DFT results

crystal & space group & system & functional & result \\
\hline
blue gold (In2Au) & - & -1.6% [111] uniaxial strain & PBEsol+SOC & lowest zone-centre optic mode frequency (negative when imaginary) 119.7 1/cm \\
AlAuZr & P63/mmc & -1.5% [11-20] uniaxial strain & PET-OMAD-S (machine-learned potential) & lowest zone-centre optic mode frequency (negative when imaginary) -67.44 1/cm \\
AuMgRbSe2 & Cmme & keeping the RbMgAuTe2 lattice & rSCAN & calculated direct gap Eg,dir 2.216 eV \\
RbGdS2 & R-3m & - & HSE06 & highest Γ-point phonon frequency of the simulation cell 265.0 1/cm; maximum local spin moment 7.019 μ_B \\